[r2SCAN meta-GGA] ZnSnTeO6 (P-31c): field gradient Vzz (Zn) = 1.65 ×10²¹ V/m², field gradient's asymmetry (Zn) = 0.00, quadrupole coupling size (Zn) = 4.86 MHz, highest NQR line (Zn) = 1.46 MHz, field gradient Vzz (Sn) = 0.02 ×10²¹ V/m², field gradient's asymmetry (Sn) = 0.00
[r2SCAN meta-GGA] Ta5B2P (I4/mcm): field gradient Vzz (B) = 0.66 ×10²¹ V/m², field gradient's asymmetry (B) = 0.42, quadrupole coupling size (B) = 0.646 MHz, highest NQR line (B) = 0.333 MHz, field gradient Vzz (P) = 2.93 ×10²¹ V/m², field gradient's asymmetry (P) = 0.00
[r2SCAN meta-GGA] BaFeN3 (Cmcm): field gradient Vzz (Ba) = -1.29 ×10²¹ V/m², field gradient's asymmetry (Ba) = 0.98, quadrupole coupling size (Ba) = 7.34 MHz, highest NQR line (Ba) = 4.22 MHz, field gradient Vzz (Fe) = -3.88 ×10²¹ V/m², field gradient's asymmetry (Fe) = 0.01
[r2SCAN meta-GGA] CaZn2In2 (I4/mmm): field gradient Vzz (Ca) = 1.22 ×10²¹ V/m², field gradient's asymmetry (Ca) = 0.00, quadrupole coupling size (Ca) = 1.20 MHz, highest NQR line (Ca) = 0.257 MHz, field gradient Vzz (Zn) = -3.57 ×10²¹ V/m², field gradient's asymmetry (Zn) = 0.00